Crystal & System & Functional & Remark & Result \\
\hline
gas-phase reaction RhCp(CO)(NCMe) → RhCp(CO) + MeCN & NCMe: acetonitrile & ωB97M(2)//PBE0-D3(BJ) & not checked against measurements; a ground state's spin is unsure & bond dissociation enthalpy at 298 K 143.1 kJ/mol \\
the gas-phase reaction Ti(NMe2)3(OCH2CF3) → Ti(NMe2)3 + OCH2CF3 & - & ωB97M-V//PBE0-D3(BJ) & not checked against measurements; unsure, as CCSD(T) disagrees & bond dissociation enthalpy at 298 K 441.8 kJ/mol; Gibbs energy of reaction at 298 K and 1 bar 385 kJ/mol; Gibbs energy of reaction at 500 K and 1 bar 344 kJ/mol; Gibbs energy of reaction at 700 K and 1 bar 302 kJ/mol \\
the gas-phase reaction TiCp2Me2 → TiCpMe2 + Cp & - & ωB97M(2)//PBE0-D3(BJ) & not checked against measurements & bond dissociation enthalpy at 298 K 351.1 kJ/mol \\
gas-phase reaction Ti(NMe2)4(PMe3) → Ti(NMe2)4 + PMe3 & - & ωB97M-V//PBE0-D3(BJ) & not checked against measurements & bond dissociation enthalpy at 298 K 18.5 kJ/mol; Gibbs energy of reaction at 298 K and 1 bar -35 kJ/mol; Gibbs energy of reaction at 500 K and 1 bar -72 kJ/mol; Gibbs energy of reaction at 700 K and 1 bar -107 kJ/mol \\
gas-phase reaction BMe2(OH) → BMe2 + OH & - & CCSD(T)//PBE0-D3(BJ) & not checked against measurements & bond dissociation enthalpy at 298 K 622.6 kJ/mol \\
gas-phase reaction TiMe(NMe2)3 → Ti(NMe2)3 + Me & - & r2SCAN-D4//PBE0-D3(BJ) & - & bond dissociation enthalpy at 298 K 266.4 kJ/mol \\
gas-phase reaction ZnH(iPr) → ZnH + iPr & - & CCSD(T)//PBE0-D3(BJ) & the same calculation in ωB97M-V missed its lab check & bond dissociation enthalpy at 298 K 281.1 kJ/mol \\
gas-phase reaction Ga(guan)3 → Ga(guan)2 + guan & guan: N,N'-diisopropyl-2-dimethylamidoguanidinato & ωB97M-V//PBE0-D3(BJ) & not checked against measurements & bond dissociation enthalpy at 298 K 344.7 kJ/mol; Gibbs energy of reaction at 298 K and 1 bar 268 kJ/mol; Gibbs energy of reaction at 500 K and 1 bar 216 kJ/mol; Gibbs energy of reaction at 700 K and 1 bar 166 kJ/mol \\
gas-phase reaction SnMe3(hmds) → SnMe3 + hmds & hmds: bis(trimethylsilyl)amido & PBE0-D3(BJ) & not checked against measurements & bond dissociation enthalpy at 298 K 335.2 kJ/mol; reaction entropy at 298 K and 1 bar 221 J/(mol K) \\
gas-phase reaction CoCl2(NMe3) → CoCl2 + NMe3 & - & PBE0-D3(BJ) & this method missed its lab check & bond dissociation enthalpy at 298 K 119.6 kJ/mol; reaction entropy at 298 K and 1 bar 136 J/(mol K) \\
gas-phase reaction BH2(OMe) → BH(OMe) + H & - & ωB97M-V//PBE0-D3(BJ) & not checked against measurements & bond dissociation enthalpy at 298 K 440.0 kJ/mol; Gibbs energy of reaction at 298 K and 1 bar 405 kJ/mol; Gibbs energy of reaction at 500 K and 1 bar 380 kJ/mol; Gibbs energy of reaction at 700 K and 1 bar 354 kJ/mol \\
gas-phase reaction As(SMe)3 → As(SMe)2 + SMe & - & r2SCAN-D4//PBE0-D3(BJ) & not checked against measurements & bond dissociation enthalpy at 298 K 227.9 kJ/mol \\
gas-phase reaction Cu(hfac)2(NHMe2) → Cu(hfac)2 + HNMe2 & hfac: hexafluoroacetylacetonato & PBE0-D3(BJ) & this method missed its lab check & bond dissociation enthalpy at 298 K 78.4 kJ/mol; reaction entropy at 298 K and 1 bar 158 J/(mol K) \\
gas-phase reaction PbBr3 → PbBr2 + Br & - & ωB97M-V//PBE0-D3(BJ) & - & bond dissociation enthalpy at 298 K 71.5 kJ/mol; Gibbs energy of reaction at 298 K and 1 bar 35 kJ/mol; Gibbs energy of reaction at 500 K and 1 bar 9 kJ/mol; Gibbs energy of reaction at 700 K and 1 bar -18 kJ/mol \\
gas-phase reaction RuCpH(CO)2 → RuH(CO)2 + Cp & - & ωB97M-V//PBE0-D3(BJ) & not checked against measurements; unsure, as CCSD(T) disagrees & bond dissociation enthalpy at 298 K 446.9 kJ/mol; Gibbs energy of reaction at 298 K and 1 bar 383 kJ/mol; Gibbs energy of reaction at 500 K and 1 bar 339 kJ/mol; Gibbs energy of reaction at 700 K and 1 bar 296 kJ/mol \\
the gas-phase reaction BCl2(NC4H8) → BCl2 + NC4H8 & NC4H8: pyrrolidino & ωB97M-V//PBE0-D3(BJ) & not checked against measurements & bond dissociation enthalpy at 298 K 531.6 kJ/mol; Gibbs energy of reaction at 298 K and 1 bar 474 kJ/mol; Gibbs energy of reaction at 500 K and 1 bar 434 kJ/mol; Gibbs energy of reaction at 700 K and 1 bar 394 kJ/mol \\